{"compound": "BP (F-43m) with Se on 3.12% of the P sites (1.3×10²¹ cm⁻³)", "system": "periodic array of neutral dopants, at the undoped r2SCAN lattice, no spin-orbit coupling", "method": "r2SCAN meta-GGA", "remark": "the same calculation in HSE06 missed its lab check", "Fermi level above the valence band edge [eV]": 1.684, "optical effective mass of the electrons [m_e]": 0.432, "unscreened plasma energy [eV]": 2.07}
{"compound": "cubic SrTiO3 (Pm-3m) with H on 1.23% of the O sites (6.2×10²⁰ cm⁻³)", "system": "periodic array of neutral dopants, at the undoped r2SCAN lattice, no spin-orbit coupling", "method": "LAK on r²SCAN geometries", "remark": "the same calculation in HSE06 missed its lab check", "Fermi level above the valence band edge [eV]": 2.685, "optical effective mass of the electrons [m_e]": 0.785, "unscreened plasma energy [eV]": 1.04}
{"compound": "Hf-doped α-Ga2O3 (R-3c) with 3.12% of the Ga sites substituted (1.3×10²¹ cm⁻³)", "system": "neutral dopants in a periodic supercell, undoped r2SCAN lattice parameters, without SOC", "method": "TASK on r²SCAN geometries", "remark": "the same calculation in HSE06 missed its lab check", "Fermi level above the valence band edge [eV]": 5.846, "optical effective mass of the electrons [m_e]": 0.458, "unscreened plasma energy [eV]": 1.97}
{"compound": "GaAlAs2 (P-4m2) with Se on 6.25% of the As sites (1.4×10²¹ cm⁻³)", "system": "ordered alloy, periodic array of neutral dopants, at the undoped r2SCAN lattice, no spin-orbit coupling", "method": "LAK on r²SCAN geometries", "remark": "the same calculation in HSE06 missed its lab check; the sampled k-points may miss some valleys", "Fermi level above the valence band edge [eV]": 2.299, "rise of the absorption edge [eV]": 0.366, "optical effective mass of the electrons [m_e]": 0.397, "unscreened plasma energy [eV]": 2.18}